{"formula": "gaseous AlH(OSiH3)⁺", "case": "singlet, cation of: hydrido(siloxo)aluminium", "xc": "ωB97X-D3(BJ)", "aluminum–hydrogen distance (centre to ligand) [angstrom]": 1.541, "Al–O interatomic distance [angstrom]": 1.607, "H-Al-O bond angle [degrees]": 180}
{"formula": "gaseous AlHPh", "case": "name: hydrido(phenyl)aluminium", "xc": "ωB97X-D3(BJ)", "aluminum–hydrogen distance (centre to ligand) [angstrom]": 1.607, "aluminum–carbon distance (centre to ligand) [angstrom]": 1.954, "C-Al-H bond angle [degrees]": 116}
{"formula": "intermediate in the gas-phase ligand-exchange reaction AlH(CH₃)₂ + Al(C₂H₅)₃ → Al(C₂H₅)(CH₃)₂ + AlH(C₂H₅)₂", "case": "total spin 0, having both the existing and the new bonds", "xc": "ωB97X-D3(BJ)", "Al-H internuclear distance for the bond broken in going from reactants to products [angstrom]": 1.72, "Al-H MBO (bond broken on reaction)": 0.47, "Al-C internuclear distance for the bond broken in going from reactants to products [angstrom]": 2.14, "Al-C MBO (bond broken on reaction)": 0.57, "distance between the Al and C atoms that become bonded in the reaction [angstrom]": 2.16, "Mayer bond order of the new Al–C bond made by the reaction": 0.53}
{"formula": "gaseous AlH2(NEtMe)⁻", "case": "doublet, anion of: (ethylmethylamido)dihydridoaluminium", "xc": "ωB97X-D3(BJ)", "remark": "the ion is at best metastable", "aluminum–hydrogen distance (centre to ligand) [angstrom]": 1.635, "Al–N interatomic distance [angstrom]": 1.856, "H–Al–H angle [degrees]": 115, "H-Al-N bond angle [degrees]": 108}
{"formula": "gaseous [AlH2(NEt2)]2", "xc": "PBE0-D3(BJ)", "Al-L bond length (L bound through H) [angstrom]": 1.593, "Al-L bond length (L bound through N) [angstrom]": 1.962, "IAO atomic charge at the Al center [e]": 0.74, "Bader charge of the central Al atom [e]": 2.33, "distance between the two central atoms [angstrom]": 2.770}
{"formula": "gaseous AlH(NCO)⁺", "case": "singlet, cation of: hydrido(isocyanato)aluminium", "xc": "ωB97X-D3(BJ)", "Al–H interatomic distance [angstrom]": 1.540, "Al–N interatomic distance [angstrom]": 1.676, "H-Al-N bond angle [degrees]": 180}
{"formula": "Al(C₂H₅)₃ + Si₂H₆ → AlH(C₂H₅)₂ + CH₃CH₂SiH₂SiH₃ (gas-phase ligand exchange)", "xc": "ωB97X-D3(BJ)", "length of the newly formed Al–H bond in the first product [angstrom]": 1.60, "MBO of the newly formed Al–H bond in product 1": 0.95, "partial atomic charge (Hirshfeld) on Al in product 1 [e]": 0.54, "distance between the newly bonded Si and C atoms in the second product [angstrom]": 1.88, "Mayer bond order (MBO) of the newly formed Si–C bond in the second product": 1.07, "Hirshfeld atomic charge of silicon at the reaction centre in the second product [e]": 0.23}
{"formula": "gaseous AlH2Ph", "case": "name: dihydrido(phenyl)aluminium", "xc": "ωB97X-D3(BJ)", "aluminum–hydrogen distance (centre to ligand) [angstrom]": 1.588, "aluminum–carbon distance (centre to ligand) [angstrom]": 1.938, "C-Al-H bond angle [degrees]": 119, "H–Al–H angle [degrees]": 121}
{"formula": "gaseous AlH2(NMe2)⁻", "case": "doublet, anion of: (dimethylamido)dihydridoaluminium", "xc": "ωB97X-D3(BJ)", "remark": "the ion is at best metastable", "aluminum–hydrogen distance (centre to ligand) [angstrom]": 1.632, "Al–N interatomic distance [angstrom]": 1.855, "H–Al–H angle [degrees]": 115, "H-Al-N bond angle [degrees]": 108}
{"formula": "gaseous AlH2(SH)⁻", "case": "doublet, anion of: dihydrido(sulfanyl)aluminium", "xc": "ωB97X-D3(BJ)", "aluminum–hydrogen distance (centre to ligand) [angstrom]": 1.632, "Al–S interatomic distance [angstrom]": 2.312, "H–Al–H angle [degrees]": 113, "minimum bond angle θ(H–Al–S) [degrees]": 104, "θ_max(H–Al–S) [degrees]": 110}
{"formula": "gaseous [AlH2F]2", "xc": "PBE0-D3(BJ)", "Al-L bond length (L bound through H) [angstrom]": 1.570, "Al-L bond length (L bound through F) [angstrom]": 1.830, "IAO atomic charge at the Al center [e]": 1.03, "Bader charge of the central Al atom [e]": 2.37, "distance between the two central atoms [angstrom]": 2.798}
{"formula": "gaseous AlHEt⁻", "case": "singlet, anion of: ethylhydridoaluminium", "xc": "ωB97X-D3(BJ)", "aluminum–hydrogen distance (centre to ligand) [angstrom]": 1.699, "aluminum–carbon distance (centre to ligand) [angstrom]": 2.051, "C-Al-H bond angle [degrees]": 95}